Simulation summary

According to DFT-PBEsol, diffusion of the pair of substitutional O and a vacancy on N sites along the (11-22) twin boundary in WC-type TaN (remark: not checked against measurements) has a ΔE_seg (reference: same defect in bulk TaN, negative = segregation favored) of -2.38 eV. At the DD-r2SCAN level, a Pd atom occupying a Ga lattice site (Pd_Ga) in β-Ga2O3 in C2/m, no. 12 (on Ga bonded to 6 O at 2.00 Å on average, magnetization 0 μB per cell at charge +1 and 1 μB per cell at charge 0) (remark: such values missed their lab check) shows a PL FWHM (0 K, electron capture, initial charge +1) of 0.60 eV. At the transition-state theory on RPBE with PBEsol's prefactor level, an isolated Co adatom on strained Rh(111) (in-plane ε_xx = ε_yy = −3%) (remark: not checked against measurements) shows a per-path rate constant for hopping in the lowest-barrier direction at 25 °C of 1.9e+10 s⁻¹ and a per-path rate constant for hopping in the lowest-barrier direction at 100 °C of 5e+10 s⁻¹. According to r2SCAN on HSE06 geometries, the C–Ge complex (C_N–Ge_Al) in wurtzite AlN in P63mc, no. 186 (charge -1, spin 1/2, about Cs symmetry, nucleus: Al with 4 N at 1.86 to 1.92 Å, 3.15 Å from the atom with the most spin) (remark: this charge is never the stable one) has a ²⁷Al quadrupolar coupling constant of 4.63 MHz and a N↑ − N↓ in the atom's Voronoi cell of 0.012 electrons.